{"formula": "Zn7S4Se3", "sg": "Cm", "case": "neutral sulfur monovacancy (V(S)) (site 4 of 4), supercell size: 28 atoms", "xc": "HSE06 hybrid DFT", "calculated maximum gap around the Fermi energy [eV]": 2.496, "calculated highest occupied to lowest unoccupied eigenvalue gap [eV]": 2.496}
{"formula": "RbNa2Cu3P2", "sg": "R-3m", "case": "neutral phosphorus monovacancy (V(P)), supercell size: 32 atoms", "xc": "DFT-LDA", "calculated maximum gap around the Fermi energy [eV]": 0.613, "calculated highest occupied to lowest unoccupied eigenvalue gap [eV]": 0.000}
{"formula": "ordered Mg0.8Cd0.2Te", "sg": "R3m", "case": "neutral tellurium monovacancy (V(Te)) (site 1 of 5), supercell size: 30 atoms", "xc": "HSE06 hybrid DFT", "calculated maximum gap around the Fermi energy [eV]": 2.111, "calculated highest occupied to lowest unoccupied eigenvalue gap [eV]": 2.111}
{"formula": "beta-NaFeO2-type ZnGeN2", "xc": "B3PW91", "calculated maximum gap around the Fermi energy [eV]": 3.586, "calculated highest occupied to lowest unoccupied eigenvalue gap [eV]": 3.586, "measured": "band gap = 3.2 eV"}